Calculated properties

ferroelectric Pca2_1 Hf$_{0.5}$Zr$_{0.5}$O$_{2}$(001) film sandwiched between W(110) electrodes under short-circuit conditions, 8 cation planes thick, ordered alloy, bcc W strained to fit the film, abrupt single-domain model, polarization counted from cubic fluorite, with Sr in place of all the outermost cations and 1 O removed for each outermost cation at its top interface, polarized toward the top interface, at the interface that the polarization points away from by r2SCAN+rVV10 (remark: not checked against measurements; the film became distorted at an interface) -> areal density of Zr(film)–W(electrode) contacts 13.9 per nm², closest Zr(film)···W(electrode) contact 2.96 Å, mean interfacial bond length between film Zr and electrode W 3.44 Å